Calculated properties

* rhombohedral LiFeAlH6 (lithium iron aluminum hydride) (R3): RPA on RPBE's orbitals, for r²SCAN's lowest face surface formation energy calculated within the random-phase approximation (RPA) 0.66 J/m²